Simulation summary

formula & symmetry & functional & computed electronic band gap [eV] \\
\hline
tin tungsten sulfide Sn$_3$W$_4$S$_{11}$ & P3, trigonal & HSE06 & 1.74 \\
Mg4SnW2O12 & R-3 & HSE06 & 4.48 \\
PtSiS & P213 & r2SCAN & 1.57 \\
Cd$_2$TeS & R3m, rhombohedral & HSE06 & 0.88 \\